Compound & Space group & Theory & Result \\
\hline
Mg$_{2}$Cu$_{2}$Zn & Immm & DFT (r2SCAN) & Bader partial charge averaged over Mg sites 1.54 e; Bader partial charge averaged over Cu sites -1.27 e; Bader partial charge averaged over Zn sites -0.55 e \\
Y8Si3AsTe3 & R-3m & r2SCAN+rVV10 & bulk elastic modulus 63 GPa \\
C$_{14}$H$_{13}$N$_{3}$ & P$\bar{1}$ & r2SCAN+rVV10 shifted to the HSE06 gap & n(589 nm) at 35° from the b axis 1.54; index of refraction at 28° to the a-axis for a wavelength of 589 nm 2.05; refractive index (589 nm, 29° from c) 2.10 \\
Ho7Co4InGe12 & P4/m & DFT (r2SCAN) & formation energy -0.69 eV per atom \\
RbNpCl$_{6}$ & P$\bar{3}$1c & r2SCAN+rVV10 & crystallographic density D$_{x}$ 3.46 g/cm³ \\
Nd3Au6Sn5 & Pmmn & DFT (r2SCAN) & average volume per atom 23.1 Å3/atom \\
Ca$_{3}$CoScO$_{6}$ & R$\bar{3}$c & r2SCAN+U & Bader partial charge averaged over Ca sites 1.57 e; Bader partial charge averaged over Co sites 1.40 e; Bader partial charge averaged over Sc sites 1.99 e; Bader partial charge averaged over O sites -1.35 e \\
SrGa5 & I4/mmm & DFT (r2SCAN) & ρλ along the worst axis 126 ×10⁻¹⁶ Ω m² \\